a free-standing (111) film of 3 cation layers cut from monoclinic (P21/c) Hf0.5Zr0.5O2, Hf and Zr in alternate planes, bare by HSE06 on r2SCAN+rVV10 geometries (remark: not checked against measurements; the k-mesh can miss a band edge) → E_vac − E_CBM(bulk) averaged over both faces 2.63 eV